[r²SCAN ΔSCF on r²SCAN+rVV10 geometries] dried amorphous SiO2, with strained, exposed Si and 1.4 free OH per nm², C atom (bonded to 3 H and C; 0.4 Å above the adsorbate-free surface's top heavy atom) of intact adsorbed SiMe3(NEt2), coverage 0.69 per nm² (remark: its lab check passed, but had no case like this; one small patch, and a learned potential made the glass; the surface is metastable, as it has a lower form): EB(C 1s) (adsorbate-free surface E_vac = 0, calibrated to one experimental line) = 290.49 eV